Calculated properties

[hybrid DFT (HSE06)] HfTiB4 (I-4m2), Ag substituting for Ti, 1 in 9 (remark: doubtful: it includes the strain energy of another functional's geometry): substitution energy = 7.58 eV
[DFT (LDA)] monoclinic Mo-Al compound Mo₃Al₈ (C2/m), Ga(Al) (site 4 of 4), 1 out of 24 (remark: doubtful: it includes the strain energy of another functional's geometry): substitution energy = 0.15 eV
[DFT (r2SCAN)] tetragonal InAgS₂, Cd(In), 1 out of 8: substitution energy = 1.13 eV
[vdW-DF2] ferroelectric TaLiO₃ (R3c), Ru(Li), 1 out of 8 (remark: doubtful: it includes the strain energy of another functional's geometry): substitution energy = 5.97 eV
[DFT (r2SCAN)] In6GaP5As2 (Cm), Sb substituting for As (site 1 of 2), 1 in 6: substitution energy = 0.68 eV
[PET-OMat-S (machine-learned potential)] chalcopyrite CuBS₂, Zr(Cu), 1 out of 10: substitution energy = 1.89 eV
[hybrid DFT (HSE06)] scheelite-type ZrSiO₄, Sn(Zr), 1 out of 8: substitution energy = 6.78 eV
[r2SCAN+rVV10] tetragonal tantalum arsenide (TaAs) (I4₁md), Cd(Ta), 1 out of 18: substitution energy = 3.46 eV
[DFT (r2SCAN)] rhombohedral barium lanthanum tantalum oxide (Ba₂LaTaO₆) (R-3), Y(Ba), 1 out of 8: substitution energy = 1.34 eV
[hybrid DFT (HSE06)] Sc2S3 (Fddd), La substituting for Sc (site 2 of 2), 1 in 16: substitution energy = 0.10 eV
[DFT-PBEsol] BaBiSe3 (P-1), Br substituting for Se (5-fold site), 1 in 18 (remark: doubtful): substitution energy = -0.42 eV
[SOGGA] chalcopyrite AlAgSe₂, Pb(Ag), 1 out of 10: substitution energy = 1.45 eV
[r2SCAN+rVV10] Fe3Al2Si3 (P-1), Ta substituting for Fe (12-fold site), 1 in 12 (remark: doubtful): substitution energy = 2.87 eV
[hybrid DFT (HSE06)] rhombohedral Rh-Ga-Al compound Rh₃Ga₂Al₂ (R-3m), Sn(Al), 1 out of 8: substitution energy = 1.27 eV
[WC] Ga₂ZnO₄ spinel, C(Zn), 1 out of 4 (remark: doubtful: it includes the strain energy of another functional's geometry): substitution energy = 6.29 eV
[PET-OMat-S (machine-learned potential)] tetragonal Rh-Ni-Al compound RhNi₃Al₄ (P4/mmm), Mn(Ni) (site 1 of 2), 1 out of 12: substitution energy = 0.89 eV
[DFT (LDA)] orthorhombic Mn-Al compound MnAl₆ (Cmcm), Pd(Mn), 1 out of 6 (remark: doubtful: it includes the strain energy of another functional's geometry): substitution energy = -0.45 eV
[HSE06+D3(BJ)] triclinic ZnAs₂F₁₂ (P-1), O(F) (site 6 of 6), 1 out of 36 (remark: doubtful: it includes the strain energy of another functional's geometry): substitution energy = 3.48 eV
[r2SCAN+SOC] HfIr2Zn (Fm-3m), Li substituting for Zn, 1 in 8: substitution energy = 0.12 eV
[HSE06+D3(BJ)] trigonal W₃NbS₇Te (P3m1), P(S) (site 4 of 7), 1 out of 21: substitution energy = 1.89 eV
[PET-OMat-S (machine-learned potential)] CdZn2Se3 (P3m1), Cu substituting for Zn (site 1 of 2), 1 in 8: substitution energy = 1.35 eV
[MACE-MPA-0+D3(BJ) (machine-learned potential)] orthorhombic indium gallium antimonide (In₂Ga₃Sb₅) (F222), Cd(Ga) (site 2 of 2), 1 out of 9: substitution energy = 0.40 eV
[DFT (LDA)] Zn2SiO4-V (Imma), Se substituting for O (site 1 of 4), 1 in 16 (remark: doubtful: it includes the strain energy of another functional's geometry): substitution energy = 6.31 eV
[MACE-MPA-0 (machine-learned potential)] α-Li₂O, Sc(Li), 1 out of 32: substitution energy = -0.29 eV